DFT results

At the DFT-PBEsol level, Ta at the Y position in YPdZn₄ (#216) (1-in-4 replacement) shows a substitution energy of 2.07 eV.
At the PET-OMat-S (machine-learned potential) level, C at the P position in Ga₂AlN₂P (#186) (1-in-6 replacement) shows a substitution energy of 0.74 eV.
According to r2SCAN+SOC, Ag at the Mo position in Mo₂C (#162) (1-in-18 replacement) (remark: doubtful: it includes the strain energy of another functional's geometry) has a substitution energy of 2.41 eV.
At the DFT-PBEsol level, As at the Al position in elpasolite-type Rb₂NaAlF₆ (1-in-4 replacement) shows a substitution energy of 6.58 eV.
According to DFT-r2SCAN, Sn at the P position in Al₈PAs₆Sb (#25) (1-in-4 replacement) has a substitution energy of 2.70 eV.
At the DFT-PBEsol level, Pb at the In position (site 2 of 2) in In₃GaAs₄ (#25) (1-in-12 replacement) shows a substitution energy of 1.14 eV.
At the r2SCAN+D3(BJ) level, Sb substituting for Te (site 1 of 3) in MgHg2Te3 (Cc) (1 in 18) shows a substitution energy of 1.45 eV.
According to DFT-r2SCAN, Y at the La position in LaAl₃O₆ (#15) (1-in-4 replacement) has a substitution energy of 0.05 eV.
According to DFT-HSE06, Sc substituting for Zr in ZrZn3 (P63/mmc) (1 in 6) (remark: doubtful: it includes the strain energy of another functional's geometry) has a substitution energy of -0.07 eV.
According to DFT (LDA), Sc at the Sn position in ZnSnBi₂ (#122) (1-in-8 replacement) (remark: doubtful: it includes the strain energy of another functional's geometry) has a substitution energy of -0.13 eV.
According to DFT (LDA), I at the Se position (next to 1 Ba, 3 Sn and 2 Sr) in BaSrSn₂Se₄ (#10) (1-in-16 replacement) (remark: doubtful: it includes the strain energy of another functional's geometry) has a substitution energy of 0.62 eV.
According to DFT-HSE06, Si at the Pt position in CaF2-type PtAl₂ (1-in-8 replacement) (remark: doubtful: it includes the strain energy of another functional's geometry) has a substitution energy of 2.03 eV.
At the DFT-r2SCAN level, Al substituting for Zn in La2Zn2AsSbO2 (P4mm) (1 in 8) (remark: doubtful) shows a substitution energy of 0.53 eV.
At the DFT-r2SCAN level, Pb at the Sb position in CdSb₂ (#98) (1-in-16 replacement) shows a substitution energy of 0.93 eV.
According to DFT (LDA), In at the Si position (site 12 of 14) in GeSi₇ (#160) (1-in-42 replacement) (remark: doubtful: it includes the strain energy of another functional's geometry) has a substitution energy of 1.22 eV.
According to DFT-PBEsol, S at the N position in Zr₄N (#221) (1-in-8 replacement) (remark: doubtful) has a substitution energy of 0.72 eV.
According to PET-OMat-S (machine-learned potential), Pb substituting for Sc in AlB2-type ScB2 (P6/mmm) (1 in 8) has a substitution energy of 5.60 eV.
At the AM05 level, Lu at the Mn position in full-Heusler MnFe₂Si (1-in-8 replacement) (remark: doubtful: it includes the strain energy of another functional's geometry) shows a substitution energy of 0.61 eV.
At the DFT-PBEsol level, Pb at the P position in NaInP (#12) (1-in-12 replacement) shows a substitution energy of 1.40 eV.
At the BEEF-vdW level, Sn at the Sb position in Sc₂AsSb (#194) (1-in-8 replacement) (remark: doubtful: it includes the strain energy of another functional's geometry) shows a substitution energy of 1.12 eV.
At the OFR2 level, Ge at the Pt position in fluorite-type PtSn₂ (1-in-8 replacement) (remark: doubtful: it includes the strain energy of another functional's geometry) shows a substitution energy of 2.66 eV.
At the DFT-HSE06 level, Pd at the Ni position in Ca₄NiO₆ (#167) (1-in-4 replacement) (remark: doubtful: it includes the strain energy of another functional's geometry) shows a substitution energy of 0.95 eV.
According to DFT-HSE06, Bi substituting for S (site 1 of 2) in Sc2S3 (Fddd) (1 in 24) (remark: doubtful: it includes the strain energy of another functional's geometry) has a substitution energy of 4.19 eV.
According to r2SCAN+SOC, Hf substituting for Zr in ZrPt6Sn (P4/mmm) (1 in 4) has a substitution energy of -0.17 eV.
According to MACE-MPA-0 (machine-learned potential), Bi at the Mo position (next to 6 Se) in a sheet of NbMo₂Se₄Te₂ (1-in-6 replacement) has a substitution energy of 3.15 eV.
At the DFT (LDA) level, As at the C position (next to 1 Si) in SnSi₄C₃Ge₂ (#156) (1-in-9 replacement) (remark: doubtful: it includes the strain energy of another functional's geometry) shows a substitution energy of 1.11 eV.
According to DFT-HSE06, Au at the Ag position in Zr₄Ag (#139) (1-in-5 replacement) has a substitution energy of -1.04 eV.
At the SevenNet-0 (machine-learned potential) level, Fe substituting for Cr in CrAu6In (P4/mmm) (1 in 4) (remark: not the ground state) shows a substitution energy of 0.37 eV.
According to DFT-PBEsol, In at the Pb position in Ba₄ScPb₃O₁₂ (#229) (1-in-6 replacement) has a substitution energy of -0.31 eV.
At the DFT-PBEsol level, Zn at the Cd position (next to 1 Se and 3 Te) in Cd₂SeTe (#156) (1-in-16 replacement) shows a substitution energy of -0.12 eV.
According to DFT-r2SCAN, Sb substituting for Mo in A15 Mo3Ge (Pm-3n) (1 in 24) has a substitution energy of 3.23 eV.
At the SevenNet-l3i5 (machine-learned potential) level, Ta at the Ti position (site 3 of 3) in Ti₃PtSi₄ (#6) (1-in-12 replacement) shows a substitution energy of 0.53 eV.